At the GW (G0W0@PBE) level, W2TeSSe2 in Pm shows a theoretical bandgap of 1.15 eV.